Simulation summary

Formula, Space group, Functional, Calculated electronic band gap [eV], experiment
Pd4Pt4Ag, I4/mmm, r²SCAN, 0.0, -
Rb2OsOCl5, I4mm, HSE06, 1.7, -
Cr2CoB2, Cmmm, r²SCAN, 0.0, -
Yb, P63/mmc, r²SCAN, 0.0, "Yb (Fm-3m): band gap 0 eV (a metal, no gap)"